Simulation summary

| Formula | Space group | System | Theory | Remark | Result |
|---|---|---|---|---|---|
| FeAu5 | Cmmm | on the lattice of PdAu5 | DFT-r2SCAN | - | electronic density of states near the Fermi level (within about 0.2 eV) 0.441 states/eV per atom; degree of spin polarisation around EF -41.50 %; highest spin magnetic moment among all atomic sites 3.430 μ_B |
| Fr₂Na₃I₂Cl₃ | Cm, no. 8 | - | optB86b-vdW | doubtful: it includes the strain energy of another functional's geometry | formation energy referenced to the C2/m phases of Fr₂Na₃I₅ and Fr₂Na₃Cl₅ 14.17 meV atom⁻¹ |
| LiIrS₂ | P3̄m1, no. 164 | - | DFT (LDA) | - | volume per atom 15.1 Å³ per atom |
| Nb₂CuCS₂ | P3m1, no. 156 | at p = 7.5 GPa | AM05 | - | electronic density of states near the Fermi level (within about 0.2 eV) 0.275 states/eV per atom |
| TiMoCAs | P6̄m2, no. 187 | - | DFT-PBEsol | - | electronic density of states near the Fermi level (within about 0.2 eV) 0.400 states/eV per atom; Voigt–Reuss–Hill shear modulus 120.1 GPa; Hill Young's modulus EH 304.4 GPa; elastic constant C11 351.8 GPa; elastic constant C12 117.8 GPa; elastic constant C13 167.7 GPa |
| half-Heusler TiNiSb | - | - | DFT-r2SCAN | - | electronic density of states near the Fermi level (within about 0.2 eV) 0.999 states/eV per atom; average Fermi velocity 2.666 10⁵ m/s; isotropically averaged Drude plasma energy 3.631 eV; product of resistivity and electron mean free path, averaged over directions 11.43 10⁻¹⁶ Ω m² |
| BaPdP | P6̄m2, no. 187 | - | PET-OMat-S (machine-learned potential) | - | volume per atom 24.9 Å³ per atom |
| Ga4TeS3 | P3m1 | - | r2SCAN+rVV10 | - | formation energy -0.65 eV/atom |
| FrInO₂ | I4̄2d, no. 122 | - | DFT-PBEsol | - | hole conductivity effective mass (directional harmonic mean) 2.909 m_e; Voigt–Reuss–Hill shear modulus 16.80 GPa; Hill Young's modulus EH 45.25 GPa; elastic constant C11 100.7 GPa; elastic constant C12 36.25 GPa |
| Pt2AgAu5 | I4/mmm | - | DFT-HSE06 | without LO-TO splitting | ω_max(Γ) 169 1/cm |
| AuYTe₂ | R3m, no. 160 | - | r2SCAN+D3(BJ) | - | volume per atom 33.8 Å³ per atom |
| MnCo₂Al | Fm3̄m, no. 225 | - | DFT-r2SCAN | - | average Fermi velocity 1.817 10⁵ m/s; degree of spin polarisation around EF 29.97 %; highest spin magnetic moment among all atomic sites 2.918 μ_B |
| ZrRuSi₂ | R3̄m, no. 166 | in the ZrCoSi₂ lattice | PET-OMat-S (machine-learned potential) | without LO-TO splitting | ω_max(Γ) 434 1/cm |
| Ir₂NiSi₆ | P3̄m1, no. 164 | - | SevenNet-l3i5 (machine-learned potential) | without LO-TO splitting | ω_max(Γ) 324 1/cm |
| Ti₂In | P6₃/mmc, no. 194 | - | AM05 | - | volume per atom 17.9 Å³ per atom |
| Sc2Ga2AlN5 | R3m | - | PET-OMat-S (machine-learned potential) | - | formation energy -1.08 eV/atom |
| MnCo2Sn4 | R-3m | - | DFT-PBEsol | - | elastic constant C33 226.7 GPa; elastic constant C44 64.59 GPa; Poisson's ratio (Hill) 0.327; aggregate compressional wave velocity VP 4.629 km s⁻¹; S-wave velocity of the polycrystalline material 2.348 km s⁻¹; elastic-constant Debye temperature TD 307.1 K |
| TiIrCoAl | F-43m | - | r2SCAN+rVV10 | - | magnetic moment 0.25 μB per atom |
| V₂CuC | R3̄m, no. 166 | in the V₂RhC lattice | DFT-HSE06 | - | electronic density of states near the Fermi level (within about 0.2 eV) 0.540 states/eV per atom; average Fermi velocity 3.955 10⁵ m/s |
| β-Zn2P2O7 | C2/m | - | DFT-HSE06 | - | calculated band-gap energy 5.88 eV |
| PtAgCu6 | P4/mmm | - | WC | - | electronic density of states near the Fermi level (within about 0.2 eV) 0.273 states/eV per atom |
| GaIn₂AlN₄ | Cmmm, no. 65 | - | WC | - | calculated minimum direct band gap 0.741 eV |
| ScNbMoGa | P4mm, no. 99 | under biaxial strain of +1% in the (110) plane | DFT (LDA) | - | volume per atom 16.7 Å³ per atom |
| TaCo₂ | Cmmm, no. 65 | - | DFT-PBEsol | - | lowest optical phonon frequency at Γ (imaginary shown as negative) 100.3 1/cm |
| MgScPt | Cmcm, no. 63 | - | DFT (LDA) | - | electronic density of states near the Fermi level (within about 0.2 eV) 0.646 states/eV per atom |
| Zr₂N₂O | I4/mmm, no. 139 | - | r2SCAN+D3(BJ)-ATM | - | volume per atom 17.7 Å³ per atom |
| NaInSe₂ | P3̄m1, no. 164 | under biaxial strain of -1% in the (0001) plane | PET-OMat-S (machine-learned potential) | - | energy relative to the unstrained structure 1.443 meV atom⁻¹; average of the two in-plane principal stresses (tension taken as positive) -0.935 GPa |
| MoRu₃ | Pmm2, no. 25 | - | DFT-r2SCAN | - | electronic density of states near the Fermi level (within about 0.2 eV) 0.878 states/eV per atom; average Fermi velocity 4.658 10⁵ m/s; isotropically averaged Drude plasma energy 6.846 eV; product of resistivity and electron mean free path, averaged over directions 5.958 10⁻¹⁶ Ω m²; ΔE (vs. P63/mmc phase) 39.45 meV atom⁻¹ |
| PdCu2Sn2 | P-6m2 | - | DFT-PBEsol | - | volume per atom 17.7 Å³ per atom |
| KIrS₂ | R3̄m, no. 166 | - | DFT-r2SCAN | - | volume per atom 23.9 Å³ per atom |
| ScAl4AgSe8 | R3m | - | DFT-r2SCAN | - | formation energy -1.03 eV/atom |
| MgY2ScAs | P4/mmm | - | SevenNet-0 (machine-learned potential) | - | Voigt–Reuss–Hill shear modulus 16.57 GPa; Hill Young's modulus EH 44.66 GPa; elastic constant C11 111.8 GPa; elastic constant C12 15.88 GPa; elastic constant C13 14.25 GPa; elastic constant C33 128.9 GPa |